DFT results

Within r2SCAN, TaBiO5 (P4/n) (remark: without LO-TO splitting) is found to have a highest zone-center phonon frequency of 797 cm⁻¹.
GaAl2N3 (P3m1) was studied in PET-OMAD-S (machine-learned potential), where its volume equals 10.8 Å³ per atom.
Within rMS-RPBEl, ordered Mg₀.₄Cd₀.₂Hg₀.₂Zn₀.₂Se (Cm) (in the unit cell of Mg₂CdHgZnS₅) is found to have a computed smallest direct gap of 1.691 eV.
Within r2SCAN, W₂Ni (I4/mcm) is found to have a volume of 14.0 Å³ per atom.
Within EAM (force field), Ag3PdNi (P2/m) is found to have a volume of 15.5 Å³ per atom.
Within optB86b-vdW, Hf₂TaIn (P4/mmm) is found to have a volume of 20.6 Å³ per atom.
Within PBEsol, Ba₂GaSi₅In₂ (Amm2) is found to have a density of states within about 0.4 eV of the Fermi level of 0.330 states/eV per atom and an energy of mixing from BaGa3In and BaSi3In in the I4mm structure of 8.783 meV/atom.
CdI2-type SiS₂ (under an applied pressure of 3 GPa) was studied in rev-vdW-DF2, where its lowest optical phonon at the zone centre (negative if imaginary) equals 242.6 cm⁻¹, its mean lattice thermal conductivity at 300 K equals 28.28 W/(m K), its lattice thermal conductivity across the c axis at 300 K equals 38.51 W/(m K), its lattice thermal conductivity along the c axis at 300 K equals 7.822 W/(m K) and its mean lattice thermal conductivity at 300 K with a single isotope of each element equals 28.81 W/(m K).
B19 VPt (Pmma) was studied in mBEEF, where its density of states within about 0.2 eV of the Fermi level equals 0.941 states/eV per atom and its mean Fermi velocity equals 3.362 10⁵ m/s.
Within PBEsol, YTi₂Rh₃ (P4/mmm) (in the unit cell of YHf₂Rh₃) is found to have a lowest optical phonon at the zone centre (negative if imaginary) of 52.20 cm⁻¹.
Within r2SCAN, Na₂HgBi (Cmcm) is found to have a volume of 28.6 Å³ per atom.
Nb₂Zn (P4/nmm) was studied in MACE-MPA-0 (machine-learned potential) (remark: without LO-TO splitting), where its highest zone-center phonon frequency equals 205 cm⁻¹.